According to PBEsol, Fe3Co3Ni2 (space group P2/c) (2 + 2 superlattice) has a ρ of 8.965 g/cm³, a mean nearest-neighbour (NN) spacing of 2.430 angstrom, an a of 4.316 angstrom, a cell length b of 4.895 angstrom, a unit-cell parameter c of 8.205 angstrom and a ∠(a, c) of the conventional cell of 99.33 degrees.

At the r2SCAN level, TaMoIr4Co2 (space group Pm) (1 + 1 superlattice) shows a ρ of 17.54 g/cm³, a mean nearest-neighbour (NN) spacing of 2.613 angstrom, an a of 5.396 angstrom, a cell length b of 4.335 angstrom, a unit-cell parameter c of 5.424 angstrom and a ∠(a, c) of the conventional cell of 119.8 degrees.

At the PBEsol level, BaMg2Co (space group Cmcm) shows a ρ of 4.174 g/cm³, a mean nearest-neighbour (NN) spacing of 2.791 angstrom, an a of 4.327 angstrom, a cell length b of 11.09 angstrom, a unit-cell parameter c of 8.121 angstrom and a mean interatomic distance between cobalt and its 6 nearest neighbouring atoms of 2.728 angstrom.

At the PBEsol level, MoCoRhGa (space group P4/mmm) (2 + 2 superlattice) shows a ρ of 10.39 g/cm³, a mean nearest-neighbour (NN) spacing of 2.572 angstrom, an a of 3.862 angstrom, a unit-cell parameter c of 14.04 angstrom, a mean interatomic distance between rhodium and its 12 nearest neighbouring atoms of 2.705 angstrom and a mean interatomic distance between cobalt and its 12 nearest neighbouring atoms of 2.597 angstrom.

According to r2SCAN, rock-salt zirconium(IV) carbide has a ρ of 6.556 g/cm³, a mean nearest-neighbour (NN) spacing of 2.356 angstrom, an a of 4.711 angstrom and a mean interatomic distance between zirconium and its 6 nearest neighbouring atoms of 2.356 angstrom. Experimentally, ZrC (Fm-3m) has a density of 6.56 g/cm³ (cubic, theoretical density) and a = 4.689 Å (NaCl type).

At the HSE06 level, SiGeO4 (space group P21) (2 + 2 superlattice) shows a ρ of 2.967 g/cm³, a mean nearest-neighbour (NN) spacing of 1.652 angstrom, an a of 5.077 angstrom, a cell length b of 5.106 angstrom, a unit-cell parameter c of 7.113 angstrom and a ∠(a, c) of the conventional cell of 90.17 degrees.

According to HSE06, Cd2SiGeN4 (space group I-4) (3 + 3 superlattice) has a ρ of 6.398 g/cm³, a mean nearest-neighbour (NN) spacing of 1.910 angstrom, an a of 4.849 angstrom, a unit-cell parameter c of 25.27 angstrom, a mean interatomic distance between silicon and its 4 nearest neighbouring atoms of 1.750 angstrom and a mean interatomic distance between germanium and its 4 nearest neighbouring atoms of 1.854 angstrom.

According to r2SCAN, HfTiNb4 (space group C2/m) (2 + 2 superlattice) has a ρ of 8.946 g/cm³, a mean nearest-neighbour (NN) spacing of 2.751 angstrom, an a of 13.53 angstrom, a cell length b of 3.363 angstrom, a unit-cell parameter c of 9.756 angstrom and a ∠(a, c) of the conventional cell of 90.16 degrees.

At the r2SCAN level, ScInTeSe (space group Pm) (2 + 2 superlattice) shows a ρ of 4.912 g/cm³, a mean nearest-neighbour (NN) spacing of 2.820 angstrom, an a of 9.389 angstrom, a cell length b of 4.070 angstrom, a unit-cell parameter c of 13.32 angstrom and a ∠(a, c) of the conventional cell of 103.4 degrees.

According to HSE06, Zn2SeS (space group P-4m2) (1 + 1 superlattice) has a ρ of 4.665 g/cm³, a mean nearest-neighbour (NN) spacing of 2.389 angstrom, an a of 3.934 angstrom, a unit-cell parameter c of 5.561 angstrom, a mean interatomic distance between sulfur and its 4 nearest neighbouring atoms of 2.369 angstrom and a mean interatomic distance between selenium and its 4 nearest neighbouring atoms of 2.450 angstrom.

According to r2SCAN, Co2CuPtNi2Si6 (space group Pc) (2 + 2 superlattice) has a ρ of 6.944 g/cm³, a mean nearest-neighbour (NN) spacing of 2.291 angstrom, an a of 6.817 angstrom, a cell length b of 7.533 angstrom, a unit-cell parameter c of 6.494 angstrom and a ∠(a, c) of the conventional cell of 108.2 degrees.

According to r2SCAN, HfTiV4Mo2N4 (space group Pmm2) (1 + 1 superlattice) has a ρ of 8.111 g/cm³, a mean nearest-neighbour (NN) spacing of 2.042 angstrom, an a of 4.182 angstrom, a cell length b of 4.230 angstrom, a unit-cell parameter c of 7.846 angstrom and a mean interatomic distance between titanium and its 3 nearest neighbouring atoms of 2.073 angstrom.

According to r2SCAN, Ti4NiPt (space group P4/nmm) (2 + 2 superlattice) has a ρ of 8.110 g/cm³, a mean nearest-neighbour (NN) spacing of 2.670 angstrom, an a of 3.072 angstrom, a unit-cell parameter c of 19.32 angstrom, a mean interatomic distance between nickel and its 8 nearest neighbouring atoms of 2.628 angstrom and a mean interatomic distance between platinum and its 8 nearest neighbouring atoms of 2.715 angstrom.

According to HSE06, SnPbTe2 (space group P4/mmm) (1 + 1 superlattice) has a ρ of 7.222 g/cm³, a mean nearest-neighbour (NN) spacing of 3.220 angstrom, an a of 4.555 angstrom, a unit-cell parameter c of 6.441 angstrom, a mean interatomic distance between lead and its 6 nearest neighbouring atoms of 3.221 angstrom and a mean interatomic distance between tin and its 6 nearest neighbouring atoms of 3.221 angstrom.

At the r2SCAN level, TiGeO4 (space group P21) (2 + 2 superlattice) shows a ρ of 2.888 g/cm³, a mean nearest-neighbour (NN) spacing of 1.764 angstrom, a cell length b of 5.123 angstrom, a ∠(a, c) of the conventional cell of 90.48 degrees, a mean interatomic distance between germanium and its 4 nearest neighbouring atoms of 1.746 angstrom and a mean interatomic distance between titanium and its 4 nearest neighbouring atoms of 1.811 angstrom.

According to r2SCAN, TiNbPd4Al2 (space group P-6m2) (1 + 1 superlattice) has a ρ of 8.075 g/cm³, a mean nearest-neighbour (NN) spacing of 2.597 angstrom, an a of 4.225 angstrom, a unit-cell parameter c of 8.253 angstrom, a mean interatomic distance between niobium and its 8 nearest neighbouring atoms of 2.785 angstrom and a mean interatomic distance between titanium and its 8 nearest neighbouring atoms of 2.785 angstrom.

According to r2SCAN, Hf4RuRh3 (space group Amm2) has a ρ of 13.38 g/cm³, a mean nearest-neighbour (NN) spacing of 2.697 angstrom, an a of 4.433 angstrom, a cell length b of 3.219 angstrom and a mean interatomic distance between hafnium and its 5 nearest neighbouring atoms of 2.738 angstrom.

At the r2SCAN level, In3Ga3As2Sb4 (space group C222) (1 + 1 superlattice) shows a ρ of 6.884 g/cm³, a mean nearest-neighbour (NN) spacing of 2.772 angstrom, an a of 3.146 angstrom, a cell length b of 23.25 angstrom, a unit-cell parameter c of 7.851 angstrom and a mean interatomic distance between gallium and its 6 nearest neighbouring atoms of 2.887 angstrom.

According to HSE06, Li3AgH4Se2S2 (space group P1) (1 + 1 superlattice) has a ρ of 2.773 g/cm³, a mean nearest-neighbour (NN) spacing of 1.775 angstrom, an a of 5.810 angstrom, a cell length b of 5.832 angstrom, a unit-cell parameter c of 6.283 angstrom and an average Se nearest-neighbor distance of 1.467 angstrom.

According to r2SCAN, Ti4ZnGaN2 (space group P-3m1) (2 + 2 superlattice) has a ρ of 5.667 g/cm³, a mean nearest-neighbour (NN) spacing of 2.253 angstrom, an a of 3.007 angstrom, a unit-cell parameter c of 26.54 angstrom, a mean interatomic distance between zinc and its 12 nearest neighbouring atoms of 2.902 angstrom and a mean interatomic distance between gallium and its 12 nearest neighbouring atoms of 2.888 angstrom.

At the PBEsol level, Zr2Mn2GaGeC2 (space group P-6m2) (1 + 1 superlattice) shows a ρ of 7.080 g/cm³, a mean nearest-neighbour (NN) spacing of 2.249 angstrom, an a of 3.155 angstrom, a unit-cell parameter c of 12.48 angstrom, a mean interatomic distance between gallium and its 6 nearest neighbouring atoms of 2.942 angstrom and a mean interatomic distance between germanium and its 6 nearest neighbouring atoms of 2.542 angstrom.

According to PBEsol, ZnPbBi2 (space group P4/mmm) has a ρ of 10.74 g/cm³, a mean nearest-neighbour (NN) spacing of 3.200 angstrom, an a of 3.816 angstrom, a unit-cell parameter c of 7.332 angstrom and a mean interatomic distance between zinc and its 10 nearest neighbouring atoms of 3.239 angstrom.

According to PBEsol, Ag2AlFeS4 (space group I-4) has a ρ of 4.343 g/cm³, a mean nearest-neighbour (NN) spacing of 2.312 angstrom, an a of 5.574 angstrom, a unit-cell parameter c of 10.50 angstrom and a mean interatomic distance between silver and its 4 nearest neighbouring atoms of 2.491 angstrom.

At the r2SCAN level, Ta2NiRh (space group P2/m) (2 + 2 superlattice) shows a ρ of 14.53 g/cm³, a mean nearest-neighbour (NN) spacing of 2.658 angstrom, an a of 4.761 angstrom, a cell length b of 2.793 angstrom, a unit-cell parameter c of 8.999 angstrom and a ∠(a, c) of the conventional cell of 90.01 degrees.